Calculated properties

[DFT-PBEsol] Al3AsS3 (space group Cm) (remark: doubtful): hole mass (harmonic mean over directions) = 0.592 m_e
[hybrid DFT (HSE06)] CaAgTeF (space group P4/nmm), under uniaxial strain of -0.5% in the [001] direction: electron effective mass = 0.24 m_e
[PET-MAD-S 1.6 (machine-learned potential)] Li3SbTe4 (space group Cmmm): lowest optical phonon at the zone centre (negative if imaginary) = 39.44 cm⁻¹
[r²SCAN+D4] C14H12O8S4 (space group P-1), -0.5% uniaxial strain along [001]: electron effective mass = 3.15 m_e
[DFT (r2SCAN)] La4Ni4Ge2AsP (space group Imm2), under uniaxial strain of +2.4% in the [010] direction: lattice constant a = 4.083 Å, lattice constant b = 17.20 Å, lattice constant c = 7.092 Å, density = 6.944 g/cm³, mean distance to the nearest neighbour = 2.601 Å, shortest distance from P to its first shell of neighbours = 2.280 Å
[PET-OMAD-S (machine-learned potential)] LiNbIrTl (space group F-43m): bulk modulus = 157 GPa
[SevenNet-0+D3(BJ) (machine-learned potential)] MgSn3O4 (space group I4mm): lowest optical phonon at the zone centre (negative if imaginary) = 15.07 cm⁻¹
[hybrid DFT (HSE06)] Cs4Pb4I3Cl9 (space group Pm), +3% (100) biaxial strain, out-of-plane dimension fixed (remark: doubtful): hole mass (harmonic mean over directions) = 1.874 m_e
[hybrid DFT (HSE06)] ScSbS (space group P4/nmm) (remark: doubtful): computed smallest direct gap = 0.532 eV
[PBEsol+SOC] CoPtAs (space group P4/nmm): density of states within about 0.2 eV of the Fermi level = 0.310 states/eV per atom
[DFT-PBEsol] TaSi2C3 (space group P3m1), at 6 GPa: volume = 11 Å³/atom
[TASK] C18H8O4 (space group P21/c): hole mass (harmonic mean over directions) = 8.063 m_e
[DFT-PBEsol] InAl3PSb3 (space group Pmm2): formation energy = -0.2 eV/atom
[hybrid DFT (HSE06)] Ag2CuAl (space group P4/mmm) (remark: doubtful: it relaxed to a cell whose proportions differ from the given one's by over 8%): lowest optical phonon at the zone centre (negative if imaginary) = 87.31 cm⁻¹
[MACE-MPA-0+D3(BJ) (machine-learned potential)] Pb2Mg2S3Se (space group R3m): volume = 22 Å³/atom
[DFT-PBEsol] FeCo6Ga3 (space group P21/m), +3% uniaxial strain along [100]: magnetic moment = 0.9 μB/atom